First-principles data

| Crystal | System | Method | Remark | Result |
|---|---|---|---|---|
| wurtzite Al0.67Sc0.33N with 12.5% Be on the cation sublattice compensated by V_N on 4.17% of N sites | zero stress, single Al26Sc16Be6N46 SQS, monodomain state | r2SCAN+rVV10 | not checked against measurements | stiffness matrix element C11 271 GPa; stiffness matrix element C12 141 GPa; stiffness matrix element C13 120 GPa; stiffness matrix element C33 178 GPa; stiffness matrix element C44 96 GPa |
| organosilicate glass (SiCOH) with one methyl group to each Si (modelled as Si22C22O33H66) | reaction Si-O + HCl → Si-Cl + H-O of one molecule with one Si-O bond, at one 1.63 Å bond picked as typical, with the attacked Si bonded to 3 O and 1 C, and the leaving O to 2 Si at an angle of 133° to the bond | r2SCAN+rVV10 | the glass is a bond-switching model | ZPVE contribution to the reactant-complex energy (w.r.t. the infinitely separated molecule and glass) 0.06 eV; zero-point contribution to the energy of reaction (referenced to the isolated molecule and pristine glass) 0.13 eV |
| Ru-doped Σ3 (111)[1-10] coherent twin grain boundary of fcc Cu | with 1.51 solute atoms per square nanometre | r2SCAN | this method missed its lab check; the solute's site lies off the boundary plane | E_seg at the most stable site (reference: most stable site in bulk Cu, negative = bound) 0.05 eV |
| ZrCl4 on the (0001) face of low-quartz SiO2 bearing 9.7 geminal silanol groups per nm² | molecular adsorption, coverage 0.70 nm⁻² | r2SCAN+rVV10 | - | shortest bond from adsorbate Zr to surface O 2.33 angstrom; closest H···Cl hydrogen-bonding contact, surface O-H as donor 2.41 angstrom; maximum change in Zr–Cl bond length upon adsorption 0.134 angstrom |
| orthorhombic AlPdY | crystal structure from r2SCAN, cell edges b, a, c in order of increasing length | r2SCAN + Boltzmann transport with a constant mean free path | not checked against measurements | orbital contribution to the transverse MR ratio (3-axis avg., B·λ = 100 T·nm) 2.1 %; orbital contribution to the transverse MR ratio (3-axis avg., B·λ = 1000 T·nm) 43 %; longitudinal orbital magnetoresistance Δρ/ρ at Bℓ = 100 T nm, averaged over three axes 0.78 %; longitudinal orbital magnetoresistance Δρ/ρ at Bℓ = 1000 T nm, averaged over three axes 13 % |
| Si0.5Ge0.5(100)-(2×1) with one H on each dimer atom, after exchanging 4.9 H per nm² for Cl | in-plane supercell area: 1.23 nm2 | HSE06//r2SCAN+rVV10 | one random arrangement of the alloy; r2SCAN+rVV10 missed its lab check on level shifts | ΔV_vac relative to the unmodified surface, referenced to the bulk-like potential in the slab interior 1.11 eV |
| COS adsorbed on hydroxylated monoclinic HfO2(-111) with 2.3 × 10¹⁴ terminal and 2.3 × 10¹⁴ bridging OH per cm² | coverage 0.76 per nm², reacted: CHSO2 (with OH from the surface, on Hf) | r2SCAN+rVV10 | not checked against measurements; other products may be lower | reactive chemisorption energy, gas-phase reference (negative = exothermic) -0.82 eV |
| pristine RuAl(110) | C atom (in C8H10O2Ru; bonded to 3 C and Ru; one of 2 alike) of reacted tricarbonyl(2,3-dimethylbutadiene)ruthenium (split into C8H10O2Ru (on Al and Ru) and CO (on Ru)), adsorbed at an areal density of 1.00/nm² | r2SCAN on r2SCAN+rVV10 geometries | other products may be lower | ground-state QTAIM charge of C -0.15 e; spread of the C 1s initial-state shifts across like atoms (highest minus lowest) 0.12 eV |
| sixth transition state in the aqueous cleavage of the Si-N bond of Si(NH2)3-N(CH3)SiH3 (a cluster model of SiCN) by water (helped by H3PO4) | 3 further explicit waters, etchant at 1 mol/L, associative path; at this point: Si-O breaks | ωB97M-V/SMD//B3LYP-D4 | - | Wiberg bond index of the Si–N bond to the leaving group 0.78; net atomic charge of the silicon centre from intrinsic atomic orbitals 1.75 e; intrinsic atomic orbital (IAO) charge of the departing nitrogen -1.02 e |
| one W adatom on the Ru(0001) surface biaxially compressed by 3% | - | PBEsol | the same calculation in r2SCAN+rVV10 missed its lab check on metal adatoms | E_b of the adatom relative to the free atom (negative = bound) -7.354 eV |
| surface step cyclo[CH(SiCl3)CHCHCHCH]* → cyclo[CH(SiCl2)CHCHCHCH]* + Cl* on the Si-terminated C54-TiSi2(111) surface | - | rev-vdW-DF2 | - | d(Cl–Si) at the transition state for the bond being cleaved 2.38 angstrom; rigid-slab imaginary frequency at the first-order saddle point, given as a positive number 79 cm^-1; transition-state net Bader charge of the adsorbate -0.38 e; change in forward activation energy on including zero-point energy -0.04 eV |
| amorphous Si3N4, surface groups: 4.3 NH2/nm² + 4.3 NH/nm² | reaction N-[C4H8O]* + RuCp2 → N-Ru(C5H5)* + [C4H8O]C5H5* (RuCp2 = bis(cyclopentadienyl)ruthenium) at a full inhibitor layer of butanal (bound by butanal → C4H8O*; 0.9 per nm²), 1.16 nm² periodic slab model | r2SCAN+rVV10 | not checked against measurements; a higher saddle may lie on the way; from a constrained structure, not a true saddle; its edge-sharing tetrahedra may be unusually reactive; one patch of a glass that a learned potential made; the slab has a lower form | apparent barrier (transition state vs. separated reactants) 3.10 eV; activation energy E_a referenced to the adsorbed state 4.02 eV |